Calculated properties

| formula | symmetry | case | method | result |
|---|---|---|---|---|
| ordered MoSe0.5Te1.5 | No. 156 | arsenic-on-selenium substitution, 1 out of 4 | rev-vdW-DF2 | unit-cell parameter a 3.488 Å; cell length c 13.56 Å; average distance from the dopant site to its 3 nearest neighbors 2.550 Å; per-atom volume change ΔV/V_0 -0.934 % |
| Al2NP | No. 160 | silicon-on-phosphorus substitution, 1 out of 7 | PBE+D3(BJ) | unit-cell parameter a 3.434 Å; cell length c 17.74 Å; average distance from the dopant site to its 4 nearest neighbors 2.384 Å; per-atom volume change ΔV/V_0 -2.292 % |